Computed values

α-Li₂O(311) slab, slab thickness = 13.8 Å / r2SCAN+D3(BJ)-ATM / VBM depth below vacuum 4.32 eV
BaTeS3 (space group Pnma), (001) surface, 16.5 Å film / HISS / VBM depth below vacuum 5.66 eV
Rb2NbO3F (space group I4mm), (100) surface, 4.0 Å film / r2SCAN+D3(BJ) / VBM depth below vacuum 4.68 eV
Rb₂TlBr₃(001) slab (space group No. 71), slab thickness = 21.5 Å / hybrid DFT (HSE06) / VBM depth below vacuum 5.45 eV
Zn₅SeTe₄(010) slab (space group No. 8), slab thickness = 4.2 Å / DFT-PBEsol / VBM depth below vacuum 5.44 eV
Pb₂SSe(110) slab (space group No. 141), slab thickness = 10.6 Å / DFT (r2SCAN) / VBM depth below vacuum 4.50 eV
In4AlSb5 (space group I-4m2), (100) surface, 4.6 Å film / DFT (LDA) / VBM depth below vacuum 5.00 eV
Rb₂SrSnTe₄(100) slab (space group No. 121), slab thickness = 13.0 Å / HSE12s / VBM depth below vacuum 5.81 eV
Tl2HSBr (space group P21/m), (100) surface, 6.0 Å film / DFT (r2SCAN) / VBM depth below vacuum 5.15 eV
AuI (space group No. 12), 2D sheet, 4L / DFT (LDA) / VBM depth below vacuum 4.77 eV
W₃Mo₂S₅Se₅ (space group No. 8), 2D sheet, 1 ML / r2SCAN+D3(BJ)-ATM (remark: doubtful) / VBM depth below vacuum 5.60 eV
In₃N₂P(100) slab (space group No. 44), slab thickness = 5.6 Å / DFT (r2SCAN) / VBM depth below vacuum 5.22 eV
Cu2SnCl6 (space group R3), sheet, 1 layer / HSE06+D3 / VBM depth below vacuum 7.03 eV
KAuO₂(100) slab (space group No. 63), slab thickness = 10.8 Å / TASK / VBM depth below vacuum 3.57 eV
HfNH (space group F-43m), (110) surface, 10.4 Å film / DFT-PBEsol / VBM depth below vacuum 4.48 eV
PbS(010) slab (space group No. 11), slab thickness = 6.0 Å / EV93 / VBM depth below vacuum 4.88 eV; vs experiment: PbS (Fm-3m): ionisation energy = 5 eV (photoemission threshold)